Calculations on the (Hf(Zr) + Y(Zr)) complex in baddeleyite (zirconium oxide) (charge +1, spin 1, about C1 symmetry, nucleus: Zr with 7 O at 2.09 to 2.18 Å, 2.18 Å from the atom with the most spin) with HSE (remark: the isotropic part lacks core polarization) yield a b(⁹¹Zr) (axial hf coupling, A∥ = a + 2b) of 0.22 MHz.